Calculated properties

PBE+D3(BJ) predicts that B3PN2 (Imm2) has an enthalpy of mixing ΔH_mix from the F-43m end members BP and BN of 446.4 meV atom⁻¹. PET-OMAD-S (machine-learned potential) gives ordered Sc0.5Ga0.5N (R-3m) (remark: without LO-TO splitting) a highest-frequency Γ mode without LO–TO splitting of 627 cm^-1.